{"compound": "MnPb4S2Te3", "space_group": "I4mm", "method": "HSE06", "magnetic moment [μ_B/atom]": 0.50}
{"compound": "Hf2CrZn", "space_group": "P4/mmm", "system": "same cell size and shape as Ti2CrZn", "method": "SCAN", "theoretical band gap Eg [eV]": 0.00}
{"compound": "Ti2TaCu6", "space_group": "P6/mmm", "system": "at 1.5 GPa", "method": "r2SCAN", "length of lattice vector a [Å]": 7.302, "lattice constant c [Å]": 2.553, "volumetric mass density [g/cm3]": 9.269, "mean nearest-neighbour distance [Å]": 2.459, "shortest Cu–neighbor distance in the first coordination shell [Å]": 2.412, "longest center-to-vertex distance in the Cu coordination polyhedron [Å]": 2.758}
{"compound": "SrRhCoSnSi", "space_group": "Imm2", "method": "vdW-DF2", "volume [Å³ per atom]": 21.7}
{"compound": "Cu4S", "space_group": "P-421c", "method": "mBEEF", "DOS near EF (about ±0.4 eV) [states/eV per atom]": 0.203}
{"compound": "Fe5Co2Pd", "space_group": "I-4m2", "system": "+1% equibiaxial strain in (001)", "method": "PBEsol", "volume [Å³ per atom]": 11.8}
{"compound": "Mo3WO12", "space_group": "Cm", "method": "SCAN+rVV10", "onset of the high-absorption region (α ≥ 10/μm) [eV]": 3.295, "reflectance at 589 nm [%]": 20.60, "RI at 589 nm": 2.662, "extinction coefficient at 589 nm": 0.001, "RI at 193 nm": 1.698, "extinction coefficient at 193 nm": 1.348}
{"compound": "Ti4W5", "space_group": "I4/mmm", "method": "PBEsol", "bulk modulus B0 [GPa]": 206}
{"compound": "CsH", "space_group": "Pm-3m", "system": "+3% biaxial strain in the (111) plane", "experimental value": "CsH (Fm-3m): band gap = 4.4 eV (at zero pressure)", "method": "HSE06", "theoretical smallest valence-to-conduction band gap at the same k-point [eV]": 3.533}
{"compound": "LaZn3Al", "space_group": "I4mm", "system": "+0.8% uniaxial strain along [110]", "method": "r2SCAN", "length of lattice vector a [Å]": 4.356, "lattice constant c [Å]": 10.43, "volumetric mass density [g/cm3]": 6.078, "mean nearest-neighbour distance [Å]": 2.688, "shortest Al–neighbor distance in the first coordination shell [Å]": 2.513, "longest center-to-vertex distance in the Al coordination polyhedron [Å]": 2.573}
{"compound": "C13H10N4O5", "space_group": "C2", "method": "r2SCAN+D3(BJ)-ATM", "remark": "doubtful", "directional harmonic mean hole mass ⟨1/mh*⟩⁻¹ [m₀]": 3.788}
{"compound": "W4TeS7", "space_group": "R3m", "method": "MS1", "theoretical smallest valence-to-conduction band gap at the same k-point [eV]": 1.710}
{"compound": "ordered CdS0.6Se0.2Te0.2", "space_group": "R3m", "method": "PBEsol", "volume [Å³ per atom]": 21.6}
{"compound": "YReNi4", "space_group": "F-43m", "method": "PBEsol+DMFT", "largest paramagnetic-state d-shell local moment at long times [μB]": 0.174, "maximum short-time (τ = 0) d-shell moment [μB]": 1.056, "m*/m_band": 1.399}
{"compound": "TiTaNiGa5", "space_group": "P4/mmm", "method": "PBEsol", "elastic stiffness constant C13 [GPa]": 78.73, "elastic stiffness constant C33 [GPa]": 224.6, "elastic stiffness constant C44 [GPa]": 58.84, "highest spin magnetic moment among all atomic sites [μB]": 0.382, "isotropic Poisson ratio (VRH)": 0.288, "aggregate compressional wave velocity VP [km/s]": 5.039}
{"compound": "Cd3Al2S5Se", "space_group": "R3", "method": "PBEsol", "directional harmonic mean hole mass ⟨1/mh*⟩⁻¹ [m₀]": 0.913}
{"compound": "Ca2Nb2O7", "space_group": "P21", "experimental value": "refractive index = 2.16 (single crystal, middle principal value)", "method": "r2SCAN", "lowest ω_opt(Γ) (< 0 if imaginary) [cm^-1]": 60.30, "mean clamped-ion dielectric constant": 4.468, "orientationally averaged refractive index in the long-wavelength limit": 2.114}
{"compound": "Tl4MnSnF12", "space_group": "R-3m", "system": "-0.5% equibiaxial strain in (0001)", "method": "r2SCAN", "out-of-plane strain normal to (0001) [%]": 0.615}
{"compound": "OsS2", "space_group": "Pnnm", "system": "same cell size and shape as FeS2", "method": "r2SCAN", "theoretical smallest valence-to-conduction band gap at the same k-point [eV]": 1.741}
{"compound": "NpCuAsO", "space_group": "P4/nmm", "method": "r2SCAN", "magnetic moment [μ_B/atom]": 0.79}
{"compound": "CuGaTeS", "space_group": "Cc", "system": "+2% equibiaxial strain in (001)", "method": "HSE06", "theoretical smallest valence-to-conduction band gap at the same k-point [eV]": 1.619, "E_strain [meV per atom]": 4.149, "average of the two in-plane principal stresses (tension taken as positive) [GPa]": 1.573}
{"compound": "Mg5ZrTa3", "space_group": "C2/m", "system": "C2/m order with 43% unlike pairs", "method": "HSE06", "DOS near EF (about ±0.4 eV) [states/eV per atom]": 0.404}
{"compound": "Cr2PdB2", "space_group": "Immm", "method": "MACE-MPA-0 (machine-learned potential)", "remark": "not the ground state; doubtful: the cell is unstable against strain in DFT", "isotropic shear modulus μ (Hill approximation) [GPa]": 81.40, "Young's modulus (Voigt–Reuss–Hill average) [GPa]": 217.7, "isotropic Poisson ratio (VRH)": 0.337, "aggregate compressional wave velocity VP [km/s]": 6.554, "shear sound speed (polycrystalline) [km/s]": 3.248, "Debye temperature (elastic) [K]": 504.0}
{"compound": "C3H3BrN2S3", "space_group": "P21/m", "method": "rVV10", "volume [Å³ per atom]": 16.0}